First-principles data

We ran r2SCAN on Sn2Zn2La [I4/mmm, no. 139] and found that its interband contribution to ε_2 at 0.5 eV is 36, its interband contribution to ε_2 at 0.75 eV is 42, its interband contribution to ε_2 at 1 eV is 50, its interband contribution to ε_2 at 1.25 eV is 46, its interband contribution to ε_2 at 1.5 eV is 33 and its interband contribution to ε_2 at 2 eV is 24. We ran r2SCAN+U+rVV10 on MnSrKCl5 [C2/c, no. 15] and found that its hole mass 7° off the bc-plane normal is 2.3 m0, its effective hole mass parallel to b is 5.0 m0 and its m* of holes at 7° from the c-axis is 6.8 m0. When TmIr3B2 [P6/mmm] is calculated with r2SCAN, the wavelength of the reflectance dip is 670 nm and the R_min at the reflectivity dip is 51 %. When Zn3RuBa [Pm-3m, no. 221] is calculated with r2SCAN, the Ba 5d contribution to N(E_F) in states per eV per Ba atom is 0.57, the Ru 4d contribution to N(E_F) in states per eV per Ru atom is 0.33 and the Zn 3d contribution to N(E_F) in states per eV per Zn atom is 0.010.